Formula  Symmetry  Method  Remark  Result
BiKrF7  P2_1/c  r2SCAN+rVV10  -  calculated band gap 3.2 eV
Sc2AuGa2  P4/mbm  r2SCAN meta-GGA  -  L* value 74; a* (CIELAB colour) 2; b* value -5; CIE 1976 a,b chroma 5
FrFe2Cl8  C2/m  r2SCAN meta-GGA  -  avg. spin mag. moment per Fe (own + induced) 4.47 μ_B
Pd8Cu2Ga  C2/m  r2SCAN meta-GGA  -  interband part of Im ε(ω) at a photon energy of 0.5 eV 85; interband part of Im ε(ω) at a photon energy of 0.75 eV 64; interband part of Im ε(ω) at a photon energy of 1 eV 51; interband part of Im ε(ω) at a photon energy of 1.25 eV 39; interband part of Im ε(ω) at a photon energy of 1.5 eV 30; interband part of Im ε(ω) at a photon energy of 2 eV 19
ZnF6  P-1  r2SCAN+rVV10 shifted to the HSE06 gap  -  static refractive index n(0) 1.59; electronic dielectric constant 2.52; refractive index n (λ = 589 nm) 1.63; zero-frequency electronic birefringence Δn(0) 0.600; refractive-index anisotropy at 589 nm 0.683; direct absorption onset at α = 1 μm⁻¹ 3.80 eV
Cs3Tm3PuS8  R-3m  r2SCAN+rVV10  -  electric field gradient V_zz at Cs -16.0 ×10²¹ V/m²; quadrupole asymmetry parameter for cesium 0.48; modulus of the cesium nuclear quadrupole coupling e²Qq/h 1.32 MHz; highest nuclear quadrupole resonance frequency of cesium 0.277 MHz
strontium hydride fluoride  P4/nmm  r2SCAN meta-GGA  -  mean atoms-in-molecules (AIM) basin volume for Sr 18.1 Å³; mean atoms-in-molecules (AIM) basin volume for H 15.0 Å³; mean atoms-in-molecules (AIM) basin volume for F 16.2 Å³
LiTlTiO3  Cmcm  r2SCAN meta-GGA  -  d_NN(Ti–O) 1.77 Å; d_NN(Li–O) 2.11 Å; d_NN(Tl–O) 2.76 Å
Y2GaSe  Cmcm  r2SCAN meta-GGA  metallic, and in good metals electrons carry most of the heat  Pugh's ratio B/G 1.53; longitudinal elastic wave velocity (v_l) 5.07 km s⁻¹; transverse sound velocity 3.00 km s⁻¹; average sound velocity 3.32 km s⁻¹; Debye temp. 343 K; κ_ph,min 0.74 W/m·K
AuAsO4  I-4  r2SCAN meta-GGA  -  energy above the hull (EAH) 51 meV atom⁻¹; atomisation energy per atom 3.70 eV per atom; density 6.85 g/cc; formation energy with SOC -0.775 eV per atom
Sc6MnSb2  P-62m  r2SCAN meta-GGA  -  Sc 3d projected DOS at the Fermi level (states/eV per Sc atom) 0.58; Mn 3d projected DOS at the Fermi level (states/eV per Mn atom) 0.14; Sb 5s projected DOS at the Fermi level (states/eV per Sb atom) 0.002; Sb 5p projected DOS at the Fermi level (states/eV per Sb atom) 0.043
Nb6FeAs2  P-62m  r2SCAN meta-GGA  -  mean atoms-in-molecules (AIM) basin volume for Nb 15.7 Å³; mean atoms-in-molecules (AIM) basin volume for Fe 15.2 Å³; mean atoms-in-molecules (AIM) basin volume for As 19.9 Å³